Simulation summary

Formula  System  Theory  Remark  Defect-induced Δ(E_band − E_F) in cation plane 1 [eV]  Defect-induced Δ(E_band − E_F) in cation plane 2 [eV]  Defect-induced Δ(E_band − E_F) in cation plane 3 [eV]  Defect-induced Δ(E_band − E_F) in cation plane 4 [eV]  Defect-induced Δ(E_band − E_F) in cation plane 5 [eV]  Defect-induced Δ(E_band − E_F) in cation plane 6 [eV]
IrO2/AlN/IrO2 stack in short circuit ((0001)-oriented wurtzite film, O-terminated (101) electrodes)  8 cation planes thick, rutile IrO2 strained to fit the film, single domain, polarized from bottom to top, with one N vacancy in the outermost layer at the bottom interface, one per 50 Å², neutral cell, planes counted from the interface that the polarization points away from  r²SCAN+rVV10  not checked against measurements; an electrode reconstructed  -0.30  -0.31  -0.28  -0.23  -0.18  -0.13